Within r2SCAN, tetragonal Be1 Ge1 In2 N4 in #121 is found to have a mean atomic volume of 12 Å³/atom.
Within rVV10, monoclinic Br6 Ca2 Hg1 in #12 is found to have a ΔH_f of -1.8 eV per atom.
A C dopant on a P site (site 1 of 2) in monoclinic Al3 As2 P1 in #6 (substituted fraction x = 1/8) was studied in r2SCAN, where its unit-cell parameter a equals 6.827 Å, its lattice parameter b equals 3.930 Å, its c lattice constant equals 9.651 Å, its average distance from the dopant site to its 4 nearest neighbors equals 2.008 Å and its volume change per atom equals -2.214 %.
Within HISS, the (100) face of monoclinic Co3 Cs1 O6 in #12 (thickness t = 9.4 Å) (remark: doubtful: the run may have ended in a false, metastable or unconverged electronic or spin state) is found to have a highest spin moment of any atom of 1.174 μB.